compound	case	functional	remark	¹⁷O C_Q [MHz]
amorphous InGaZnO4 with a low mass density of 4.75 g cm⁻³	O atom (bonded to 2 Ga and 1 Zn; 3.77 Å from the defect) at an O vacancy (charge +2; the missing O was bonded to 1 In, 1 Ga and 1 Zn; nearest metals Zn at 2.0 Å, In at 2.3 Å, Ga at 2.9 Å, Zn at 3.2 Å and Ga at 3.3 Å)	HSE06 on r²SCAN geometries	such values missed their lab check; a learned potential made the glass	5.78